DFT results

With HISS, we obtain for near-interface oxygen vacancy in a-HfO2/a-InGaZnO4 (0.7 Å into the amorphous HfO2 from interface 2, total charge +2, reaction: H in the O vacancy + H on a nearby anion → the vacancy + H2) (remark: one path at one site in one model; the reactants have a lower arrangement; not checked against measurements) a forward reaction barrier of 0.51 eV and an energy of reaction (final minus initial state) of 0.13 eV.

Calculations on interstitial Fe in α-Ga2O3 in R-3c with r2SCAN yield a Q_Bader(Fe), q = +4 of 1.73 e, a Q_Bader(Fe), q = +3 of 1.50 e and a Q_Bader(Fe), q = +1 of 0.91 e.